hexagonal Ni5Si3 (space group P63/mcm), vanadium at the nickel position (8-fold site), substitution level 1/20 by r²SCAN+rVV10 -> electronic density of states near the Fermi level (within about 0.4 eV) 0.366 states/eV per atom
monoclinic Zr5Ga2C3 (space group C2/m), Zn_Ga center, substitution level 1/6 by GGA-PBEsol (remark: doubtful: it relaxed to a cell whose proportions differ from the given one's by over 8%) -> electronic density of states near the Fermi level (within about 0.4 eV) 0.394 states/eV per atom
tetragonal La2Pt3Ga4Al (space group P-4m2), Hf_La center, substitution level 1/8 by optPBE-vdW -> electronic density of states near the Fermi level (within about 0.4 eV) 0.551 states/eV per atom
Ta4AlC3 MAX phase, Fe_Ta center (3-fold site), doped with 4.17% iron by r²SCAN -> electronic density of states near the Fermi level (within about 0.4 eV) 0.288 states/eV per atom